Relaxed structures from a DFT study of these cases:
- solid Mn(C7H11)(CO)3 (C7H11 has SMILES C=C(C)[CH-]C(=C)C); molecular crystal
- gaseous Mn(C7H11)(CO)3 (C7H11 has SMILES C=C(C)[CH-]C(=C)C)

They can include metastable forms, forms that only their symmetry keeps from distorting, and reference structures, such as a clean host or a free molecule. Many lattices were held, and may come from another functional.

The crystal (Mn(C7H11)(CO)3), relaxed in rev-vdW-DF2 with the lattice free:
{"group": "P2_1/m", "cell": {"a": 5.822, "b": 13.193, "c": 6.441, "beta": 97.16}, "sites": [["C", "2e", 0.3173, 0.25, 0.1257], ["C", "2e", 0.3741, 0.75, 0.3182], ["C", "4f", 0.2296, 0.1574, 0.5632], ["C", "4f", 0.2606, 0.0615, 0.1411], ["C", "4f", 0.3712, 0.6419, 0.6859], ["C", "4f", 0.4122, 0.1533, 0.1901], ["H", "2e", 0.1436, 0.25, 0.0387], ["H", "4f", 0.0751, 0.0801, 0.1245], ["H", "4f", 0.2179, 0.684, 0.7143], ["H", "4f", 0.2963, 0.0025, 0.2617], ["H", "4f", 0.2981, 0.0286, 0.9914], ["H", "4f", 0.3336, 0.5673, 0.6165], ["Mn", "2e", 0.4084, 0.25, 0.461], ["O", "2e", 0.2298, 0.75, 0.1749], ["O", "4f", 0.1107, 0.0987, 0.6347]]}

A free molecule (10 C, 11 H, 1 Mn and 3 O atoms), relaxed in rev-vdW-DF2:
25
pbc="F F F"
H -1.527 -2.539 0.779
H -0.663 -2.285 2.322
H -2.329 -1.704 2.137
H -1.167 0.068 -2.831
H -0.138 1.523 -2.952
H -1.861 1.69 -2.564
H 0.359 -0.234 2.855
H -0.091 1.349 2.061
H 0.748 2.584 -1.048
H 0.051 2.383 0.629
H -1.85 -0.795 -0.758
O 1.754 -2.894 0.558
O 2.075 -0.562 -2.672
O 3.282 1.191 1.186
C 1.406 -1.797 0.357
C 1.603 -0.369 -1.622
C 2.367 0.651 0.706
C -1.369 -1.836 1.61
C -0.97 1.06 -2.402
C -0.018 0.271 1.962
C 0.212 1.939 -0.348
C -1.228 -0.096 -0.192
C -0.883 -0.487 1.138
C -0.677 1 -0.922
Mn 0.913 -0.112 0.01
